Simulation summary

| Formula | Case | Functional | Remark | Result |
|---|---|---|---|---|
| TiN(100) (clean surface) | bis(acetylacetonato)dicarbonylruthenium adsorbed on a full inhibitor layer of butanethiol (bound by BuSH → C4H9S* + ½ H2; 5.6 per nm²), 1.78 nm² cell | r²SCAN+rVV10 | the reference layer relaxed to a lower form | minimum interatomic distance between O of the adsorbed molecule and H of the inhibitor layer 2.58 Å; height of the precursor's Ru relative to the undisturbed layer's topmost non-H atom 4.5 Å; sum of the Bader net atomic charges over the adsorbed molecule -0.01 e |
| clean W(110) | tricarbonyl(cycloheptatriene)molybdenum adsorbed on a full inhibitor layer of ethanol (bound by EtOH → C2H5O* + ½ H2; 6.7 per nm²), less one molecule per cell,, 1.48 nm² cell | r²SCAN+rVV10 | it binds more strongly between the inhibitors; the reference layer relaxed to a lower form | minimum interatomic distance between O of the adsorbed molecule and H of the inhibitor layer 2.53 Å; height of the precursor's Mo relative to the undisturbed layer's topmost non-H atom 3.2 Å; sum of the Bader net atomic charges over the adsorbed molecule -0.30 e |